Calculated properties

| Compound | Symmetry | Method | Result |
|---|---|---|---|
| Sc5GeTe4 | I4/m, tetragonal | DFT-LDA | density of states within about 0.2 eV of the Fermi level 0.639 states/eV per atom |
| Cd3In2O6 | R3m | MACE-MPA-0 (machine-learned potential) | formation energy -1.4 eV per atom |